amorphous InGaZnO4, Zn atom (bonded to 4 O and 1 H; to 5 O without the defect; 1.75 Å from the defect) at an O vacancy holding one H (charge -1; as H on metal; the missing O was bonded to 1 In, 1 Ga and 1 Zn; nearest metals In at 1.5 Å, Ga at 1.6 Å, Ga at 2.6 Å, Ga at 3.5 Å and Ga at 3.6 Å)
functional: r2SCAN
remark: not checked against measurements; a learned potential made the glass; the structure isn't a minimum in HSE06; metals trap two of the electrons, and in HSE06 such forms are almost never as stable as charge +1; without the cell's charged background, about 0.2 eV higher per unit of positive charge; with the core hole its sign may differ
initial-state Zn 1s binding-energy shift (relative to its element's mean in the defect-free film): 0.39 eV
initial-state Zn 1s binding-energy shift (relative to the same atom without the defect): 0.27 eV